Calculated properties

Ba3SiSe3SO (Cm, #8) | WC (remark: doubtful: it includes the strain energy of another functional's geometry) | energy of mixing from Ba3SiS4O and Ba3SiSe4O in the R3m structure -3.040 meV/atom